Calculated properties

BaCuAs [P6₃/mmc, no. 194] was studied in HSE06+SOC, where its intrinsic carrier density at 300 K equals 8.6e+17 cm^-3, its intrinsic carrier density at 600 K equals 7.6e+18 cm^-3 and its intrinsic carrier density at 900 K equals 2.3e+19 cm^-3. LaPN₂ [C2/c, no. 15] (at 600 K) was studied in DFT-r2SCAN, where its lattice thermal conductivity equals 2.2 W m⁻¹ K⁻¹, its lattice thermal conductivity κ_pure of isotopically pure material equals 2.2 W m⁻¹ K⁻¹, its κ_L at 100 nm grain size equals 1.8 W m⁻¹ K⁻¹, its thermal diffusivity of the lattice equals 1.0 mm²/s, its constant-volume volumetric heat capacity ρc_v equals 2.16 MJ/(m³ K) and its heat-capacity-weighted phonon–phonon linewidth in per cent of frequency equals 6.3. Ag₂CdSnTe₂Se₂ [Fmm2, no. 42] was studied in r2SCAN+SOC (remark: The undoped crystal's own electrons and holes change the coefficient by 10 μV/K or more up to 10¹⁹ per cm³ at 300 K, up to 10²⁰ at 600 K and up to 10²⁰ at 900 K, and the second set's often at heavier doping and lower temperature too. Those values, of which some even have their sign reversed, hang on the gap, and on giving electrons and holes the same relaxation time. r2SCAN usually makes a gap too narrow. HSE06 gives these bands a gap of 0.35 eV), where its thermoelectric power of the undoped crystal at 300 K with density-of-states scattering equals -93 μV/K, its thermoelectric power of the undoped crystal at 600 K with density-of-states scattering equals -55 μV/K and its thermoelectric power of the undoped crystal at 900 K with density-of-states scattering equals -37 μV/K. Within r2SCAN+U and HSE06, alluaudite-type AgMn₃(H₂AsO₄)(AsO₄)₂ is found to have an ω_LO,max of 2109 cm^-1.